Simulation summary

Within r2SCAN+rVV10, Hg2CdTe2S (Cmc21) is found to have a mean on site force constant (Hg) of 63 N/m, a mean on site force constant (Cd) of 82 N/m, a mean on site force constant (Te) of 105 N/m and a mean on site force constant (S) of 112 N/m.

Within DFT-r2SCAN, LaIn3S6 (P21/m) is found to have a rms displacement along one axis at 0 K (La) of 0.036 Å, a rms displacement along one axis at 0 K (In) of 0.042 Å and a rms displacement along one axis at 0 K (S) of 0.052 Å.

ordered Cs₂Te₀.₅Se₀.₅ (P4/mmm, #123) was studied in r2SCAN+rVV10, where its rms displacement at 298 K (Cs, c) equals 0.190 Å, its rms displacement at 298 K (Cs, perpendicular to c) equals 0.193 Å, its rms displacement at 298 K (Te, c) equals 0.176 Å, its rms displacement at 298 K (Te, perpendicular to c) equals 0.185 Å, its rms displacement at 298 K (Se, c) equals 0.180 Å and its rms displacement at 298 K (Se, perpendicular to c) equals 0.178 Å.

Within r2SCAN + spin-orbit coupling, KCd₄As₃ (R3̄m, #166) (remark: The undoped crystal's own electrons and holes change the coefficient by 10 μV/K or more up to 10¹⁹ per cm³ at 300 K, up to 10²⁰ at 600 K and up to 10²⁰ at 900 K, and the second set's often at heavier doping and lower temperature too. Those values, of which some even have their sign reversed, hang on the gap, and on giving electrons and holes the same relaxation time. r2SCAN usually makes a gap too narrow) is found to have a undoped conductivity over relaxation time (a, 300 K) of 1.7 ×10¹⁸ per Ω m s, a undoped conductivity over relaxation time (a, 600 K) of 5.3 ×10¹⁸ per Ω m s, a undoped conductivity over relaxation time (a, 900 K) of 9.2 ×10¹⁸ per Ω m s, a undoped conductivity over relaxation time (c, 300 K) of 0.14 ×10¹⁸ per Ω m s, a undoped conductivity over relaxation time (c, 600 K) of 0.30 ×10¹⁸ per Ω m s and a undoped conductivity over relaxation time (c, 900 K) of 0.46 ×10¹⁸ per Ω m s.

Within r2SCAN+rVV10, Cs6InAs3 (P21/m) (at 300 K) is found to have a median free path (heat carriers) of 12 nm, a median speed (heat carriers) of 1.2 km/s and a median lifetime (heat carriers) of 8.7 ps.

Within r2SCAN+U, LiFeSi2O6 (P21/c) (at 600 K) is found to have a lattice thermal conductivity (a) of 2.1 W/(m K), a lattice thermal conductivity (b) of 2.6 W/(m K) and a lattice thermal conductivity (c) of 4.0 W/(m K).

Holes in Sr₄PdTi₃O₁₂ (P1̄, #2) was studied in r2SCAN + spin-orbit coupling (remark: The undoped crystal's own electrons and holes change the coefficient by 10 μV/K or more up to 10¹⁹ per cm³ at 900 K, and the second set's often at heavier doping and lower temperature too. Those values hang on the gap, and on giving electrons and holes the same relaxation time. r2SCAN usually makes a gap too narrow. HSE06 gives these bands a gap of 2.25 eV), where its highest power factor over relaxation time (300 K) equals 19 ×10¹⁰ W/(m K² s), its highest power factor over relaxation time (600 K) equals 36 ×10¹⁰ W/(m K² s) and its highest power factor over relaxation time (900 K) equals 44 ×10¹⁰ W/(m K² s).

ZnAl₂Te₂Se₂ (C2, #5) (temperature: 300 K) was studied in r2SCAN+rVV10, where its frequency below which heat is carried in 100 nm grains (50%) equals 49 cm-1 and its frequency below which heat is carried in 100 nm grains (90%) equals 98 cm-1.